Calculated properties

compound, system, functional, remark, vibrational frequency in the harmonic approximation [cm⁻¹]
amorphous SiO2 surface carrying 4.1 × 10¹⁴ OH/cm², "band of the O-H stretch of hydrogen-bonded OH bonded to Si (mixed with the O-H stretch of weakly hydrogen-bonded OH bonded to Si; the higher in wavenumber of 2 such; one mode per cell) at the reacting site before the step O-H* + O-Si(nPr)Cl2* → (O)2Si(nPr)Cl* + HCl (earlier: Si(nPr)Cl3 binds at O-H and loses Cl as HCl), 1.5 nm² cell", GGA-PBEsol, "such values missed their lab check in r2SCAN+rVV10; one small patch, and a learned potential made the glass", 3550